- reaction Co(SiH₃)(CO)⁺(g) → Co(SiH₃)⁺(g) + CO(g): ωB97M-V//ωB97X-D3(BJ) (remark: not checked against measurements; spin-contaminated) E_diss at 0 K 1.32 eV
- gas-phase dissociation InBr3(PMe3)⁺ (in loosely held pieces) → InBr2(PMe3) + Br⁺: ωB97M-V//ωB97X-D3(BJ) (remark: not checked against measurements) E_diss at 0 K 6.41 eV
- gas-phase dissociation BMe(NMe3)⁺ → BMe⁺ + NMe3: ωB97M-V//ωB97X-D3(BJ) (remark: not checked against measurements) E_diss at 0 K 3.99 eV
- gas-phase dissociation Ru(allyl)Br(CO)2⁻ → RuBr(CO)2⁻ + allyl: ωB97M-V//ωB97X-D3(BJ) (remark: not checked against measurements) E_diss at 0 K 1.76 eV
- the gas-phase dissociation LaH(vinyl)2⁻ → LaH(vinyl)⁻ + C2H3: ωB97M-V//ωB97X-D3(BJ) (remark: not checked against measurements) E_diss at 0 K 3.26 eV
- gas-phase dissociation HfEt(NMe2)3⁻ → HfEt(NMe2)2 + NMe2⁻: ωB97M-V//ωB97X-D3(BJ) (remark: not checked against measurements; the ion is at best metastable) E_diss at 0 K 3.10 eV
- dissociation of InFBr⁻ into InF⁻ and Br in the gas phase: ωB97M-V//ωB97X-D3(BJ) (remark: not checked against measurements) E_diss at 0 K 4.26 eV
- gas-phase dissociation GaMePh⁺ → GaMe⁺ + Ph: ωB97M-V//ωB97X-D3(BJ) (remark: not checked against measurements) E_diss at 0 K 3.83 eV
- the gas-phase dissociation SiPh(OMe)⁻ → Si(OMe) + Ph⁻: ωB97M-V//ωB97X-D3(BJ) (remark: not checked against measurements) E_diss at 0 K 3.07 eV
- H loss from AlHF⁺ to give AlF⁺ in the gas phase: ωB97M-V//ωB97X-D3(BJ) (remark: not checked against measurements) E_diss at 0 K 3.35 eV
- gas-phase dissociation WOF4(OMe2)⁻ → WOF4⁻ + Me2O: ωB97M-V//ωB97X-D3(BJ) (remark: not checked against measurements) E_diss at 0 K 0.35 eV
- gas-phase dissociation SH(OEt)⁺ → SH⁺ + OEt: ωB97M-V//ωB97X-D3(BJ) (remark: not checked against measurements; a structure keeps a stray imaginary mode) E_diss at 0 K 4.27 eV
- gas-phase dissociation ScCl2(SMe)⁺ → ScCl2⁺ + SMe: ωB97M-V//ωB97X-D3(BJ) (remark: not checked against measurements) E_diss at 0 K 1.87 eV
- gas-phase dissociation Ge(vinyl)2⁺ → Ge(vinyl)⁺ + C2H3: ωB97M-V//ωB97X-D3(BJ) (remark: not checked against measurements) E_diss at 0 K 2.11 eV
- the gas-phase dissociation TiCl3(NC4H8)⁻ → TiCl3⁻ + NC4H8, ligand: pyrrolidino: ωB97M-V//ωB97X-D3(BJ) (remark: not checked against measurements) E_diss at 0 K 3.01 eV
- the gas-phase dissociation LaH3⁺ (rearranged) → LaH2 + H⁺: ωB97M-V//ωB97X-D3(BJ) (remark: not checked against measurements) E_diss at 0 K 9.86 eV